Simulation summary

We ran r2SCAN on WPd6Ga (space group P4/mmm) and found that its 5d orbital population per W atom (occupied states) is 4.7, its E<sub>F</sub>-referenced center of mass of the occupied W 5d partial DOS is -3.60 eV, its 4d orbital population per Pd atom (occupied states) is 9.2, its E<sub>F</sub>-referenced center of mass of the occupied Pd 4d partial DOS is -3.60 eV, its 4s orbital population per Ga atom (occupied states) is 1.3 and its E<sub>F</sub>-referenced center of mass of the occupied Ga 4s partial DOS is -6.82 eV.
When monoclinic GdMo<sub>2</sub>SbO<sub>9</sub> (space group #15) is calculated with r2SCAN, the magnetization M is 0.5 μ_B/atom.
When hexagonal GdAg<sub>2</sub>Zn<sub>3</sub> (space group #191) is calculated with r2SCAN, the wavelength of the reflectance dip is 450 nm and the minimum reflectance of the dip is 37 %.
When monoclinic RhPd<sub>2</sub>Pt<sub>2</sub> (space group #12) is calculated with r2SCAN, the bulk modulus B<sub>0</sub> is 221 GPa.
When Rb2VBr4Cl2 (space group I4/mmm) is calculated with r2SCAN+U+rVV10 shifted to the HSE06 gap, the calculated offset of the absorption onset above the band gap is 0.39 eV, the lowest photon energy with direct absorption coefficient α<sub>dir</sub> ≥ 10 μm⁻¹ is 2.48 eV, the coefficient of direct absorption for 589 nm light is 0.52 per μm and the photovoltaic efficiency limit of a 0.5 μm film from direct optical transitions is 16.1 %.
We ran r2SCAN on orthorhombic AgCuSbO<sub>4</sub> (space group #74) (remark: elastically unstable) and found that its elastic stiffness constant C<sub>44</sub> is 58.2 GPa, its elastic stiffness constant C<sub>55</sub> is -5.3 GPa and its elastic stiffness constant C<sub>66</sub> is 14.2 GPa.
When CrFeRh (space group P-6m2) is calculated with r2SCAN, the atomic volume is 13 A^3/atom.
When CoRh2Pt (space group P4/mmm) is calculated with r2SCAN, the Fermi-level density of states is 0.81 per eV per atom.
When orthorhombic germanium(II) sulfide (GeS) (space group #38) is calculated with r2SCAN+rVV10, the d<sub>NN</sub>(Ge–S) is 2.37 Å.
We ran r2SCAN+U on orthorhombic ZnCrRhO<sub>4</sub> (space group #74) and found that its average Bader charge of Zn is 1.34 e, its average Bader charge of Cr is 1.86 e, its average Bader charge of Rh is 1.34 e and its average Bader charge of O is -1.14 e.
When tetragonal TiPdPt<sub>2</sub> (space group #123) is calculated with r2SCAN, the average atomic basin volume of titanium from Bader analysis is 9.0 Å^3, the average atomic basin volume of palladium from Bader analysis is 15.1 Å^3 and the average atomic basin volume of platinum from Bader analysis is 17.9 Å^3.
We ran r2SCAN on Ba3Au4Sn2 (space group C2/m) and found that its μ_0M_s is 0.014 T and its spin polarization at the Fermi level is -35 %.